With dielectric-dependent range-separated hybrid r2SCAN, we obtain for a single Co atom adsorbed on a suspended 2H-MoSe₂ monolayer (remark: the defect holds the carrier little better than the perfect sheet does; such values missed their lab check) a transition level above valence band (0/-1) of 2.46 eV, a transition level below conduction band (0/-1) of -0.03 eV and a transition level relative to the vacuum level (0/-1) of -3.52 eV.
With DFT-HSE06, we obtain for an O vacancy near the interface of HfO2 on Si(001) (4.2 Å into the amorphous HfO2 from interface 2, the lower (001) face of Si against HfO2, at a site bonded to 3 Hf) (remark: one site in one model; a metastable level; this method missed its lab check) a transition level above valence band of Si (+1/0) of 0.95 eV, a transition level below conduction band of Si (+1/0) of 0.18 eV, a transition level above valence band of amorphous HfO2 (+1/0) of 3.67 eV and a transition level below conduction band of amorphous HfO2 (+1/0) of 1.88 eV.
With harmonic transition-state theory on r2SCAN+rVV10//rev-vdW-DF2, we obtain for the reaction SiCl3OC(CH3)(CHC(CH3)(O))* → acac* + SiCl3* on Co/Si-terminated CoSi(100) (acac: acetylacetonate) (remark: the same calculation in rev-vdW-DF2 missed its lab check on barriers; a lower, chelated state may have been missed; only an estimate, as no saddle converged; the slab's lower magnetic state isn't used) a log10 of the forward rate constant in s⁻¹ (200 °C) of 4.5, a log10 of the forward rate constant in s⁻¹ (300 °C) of 6.0 and a log10 of the forward rate constant in s⁻¹ (400 °C) of 7.1.
With r2SCAN+rVV10, we obtain for thiophene adsorbed on dried amorphous SiO2, with strained, exposed Si and 1.4 free OH per nm² (coverage 0.69 per nm², intact) (remark: this method missed its lab check; one small patch, and a learned potential made the glass; the surface is metastable, as it has a lower form) an adsorption energy (negative if bound) of -0.63 eV.